compound, space group, system, functional, result
tetragonal TaW5Mo4, #123, biaxially strained by +1.5% in the (001) plane, EAM (force field), "energy relative to the unstrained cell 10.98 meV/atom; mean in-plane stress, positive in tension 7.221 GPa"
tetragonal Pd3Bi, #139, -, HSE06, density of states within about 0.2 eV of the Fermi level 0.325 states/eV per atom; mean Fermi velocity 7.089 10⁵ m/s